DFT results

compound	symmetry	case	method	remark	result
HfZr3CN3	P4mm	-	r²SCAN	-	N(E) within ~0.2 eV of EF 0.288 states/eV per atom
Hf4InC2As(11-20) slab	P-6m2	film thickness 8.3 Å	PBEsol	-	N(E) within ~0.2 eV of EF 0.483 states/eV per atom
YbAu2(110) slab	I4/mmm	film thickness 12.9 Å	PBEsol	doubtful	N(E) within ~0.2 eV of EF 4.597 states/eV per atom
Mg2FeGa3(10-10) slab	P63/mmc	film thickness 9.0 Å	HSE03	-	N(E) within ~0.2 eV of EF 0.243 states/eV per atom; spin polarization near the Fermi level 18.61 %; largest single-site spin moment (m_max) 2.863 μB
Cr2Co	I4/mmm	-	r2SCAN-L	-	N(E) within ~0.2 eV of EF 0.735 states/eV per atom; Fermi velocity averaged over the Fermi surface 3.440 10⁵ m/s
MgPd3Au3	P63/m	(10-10) surface, 12.8 Å film	r2SCAN+D3(BJ)-ATM	-	N(E) within ~0.2 eV of EF 0.275 states/eV per atom
TiSnSSe3	Pm	sheet, 1L	rev-vdW-DF2	-	N(E) within ~0.2 eV of EF 0.211 states/eV per atom
Ge3Te4	R-3m	sheet, 1L	BEEF-vdW	doubtful	N(E) within ~0.2 eV of EF 0.685 states/eV per atom
YTaGe	P4/nmm	(100) surface, 6.0 Å film	HSE06	-	N(E) within ~0.2 eV of EF 0.973 states/eV per atom
BaSr2Au6	-	(10-10) film, approximately 7 Å in thickness, {11-20}-oriented in the parent hexagonal frame, copper in place of the outermost gold	r²SCAN	-	N(E) within ~0.2 eV of EF 0.369 states/eV per atom
Y3Sc2(11-20) slab	R-3m	film thickness 3.4 Å	PBEsol	-	N(E) within ~0.2 eV of EF 2.551 states/eV per atom
θ-tantalum nitride	-	-	r²SCAN	-	N(E) within ~0.2 eV of EF 0.029 states/eV per atom
SrLaZn2Si2(11-20) slab	P-3m1	film thickness 4.2 Å	HISS	-	N(E) within ~0.2 eV of EF 0.899 states/eV per atom
Ni2Ga2Al	-	(11-20) film, approximately 8 Å thick, indexed in the ordered unit cell, with Si on the outermost Al sites	LDA	-	N(E) within ~0.2 eV of EF 0.426 states/eV per atom
BaAg2InSe4(100) slab	I-42m	film thickness 10.8 Å	r2SCAN+D3(BJ)-ATM+SOC	-	N(E) within ~0.2 eV of EF 0.486 states/eV per atom
Zr5NbC6(010) slab	C2/m	film thickness 9.8 Å	HSE06	-	N(E) within ~0.2 eV of EF 0.233 states/eV per atom
Ca5Ag(010) slab	C2/m	film thickness 7.7 Å	PBEsol	-	N(E) within ~0.2 eV of EF 1.150 states/eV per atom
InBiO2	R-3m	(11-20) surface, 8.4 Å film	PBEsol	-	N(E) within ~0.2 eV of EF 0.300 states/eV per atom
HfTaV2S8	P2/m	sheet, 1L	r2SCAN+D3(BJ)	-	N(E) within ~0.2 eV of EF 0.348 states/eV per atom; spin polarization near the Fermi level 83.89 %; largest single-site spin moment (m_max) 1.432 μB
ZrPS	P4/nmm	-	mBEEF	-	N(E) within ~0.2 eV of EF 0.296 states/eV per atom
Ni4InSn6(100) slab	I-42m	film thickness 10.1 Å	LDA	-	N(E) within ~0.2 eV of EF 0.588 states/eV per atom
TiCo2Al	Imm2	-	PBEsol	-	N(E) within ~0.2 eV of EF 0.639 states/eV per atom; Fermi velocity averaged over the Fermi surface 2.784 10⁵ m/s; VRH shear modulus G 46.05 GPa; Hill-averaged Young's modulus 127.6 GPa; VRH Poisson's ratio 0.386; longitudinal sound speed in the polycrystalline material 6.119 km/s
RuCuAl2	Fm-3m	-	HSE06	-	N(E) within ~0.2 eV of EF 0.315 states/eV per atom; Fermi velocity averaged over the Fermi surface 8.735 10⁵ m/s
Pt3SSe2Te3	Cm	-	r2SCAN+rVV10	-	N(E) within ~0.2 eV of EF 0.257 states/eV per atom